DFT results

tetragonal KNaLi2S2 [P4mm]
functional: WC
heat of formation: -1.23 eV/atom

rhombohedral Li3AuSe2 [R-3c]
functional: DFT-PBEsol
heat of formation: -0.92 eV/atom

trigonal NaBaLaCl6 [P3]
functional: WC
heat of formation: -2.40 eV/atom

CdSc2ZrO [P4/mmm]
functional: hybrid DFT (HSE06)
heat of formation: -1.33 eV/atom

orthorhombic ordered Cd0.75Zn0.25S [Pmm2]
functional: rSCAN
remark: doubtful: it includes the strain energy of another functional's geometry
heat of formation: -0.83 eV/atom

cubic BaPdF6 [Fm-3m]
functional: SevenNet-l3i5 (machine-learned potential)
heat of formation: -2.28 eV/atom

W3VC4 [Cmm2]
functional: DFT-PBEsol
heat of formation: -0.22 eV/atom

BP [P63/mmc]
functional: MS2
heat of formation: 0.89 eV/atom
measured: BP (cubic, F-43m): formation enthalpy = -27.6 kcal/mol, or -0.598 eV/atom (298 K)